Simulation summary

r2SCAN gives SrPd9P3Te2 in P63/mmc a magnetic moment of 0.00 μB per atom.
r2SCAN predicts that monoclinic HgGa₂Te₄ in Pc, #7 has a volume of 32.7 Å³ per atom.